compound  symmetry  method  electronic density of states near the Fermi level (within about 0.4 eV) [states/eV per atom]
tetragonal Nb6PtAl  No. 115  vdW-DF-C09  0.998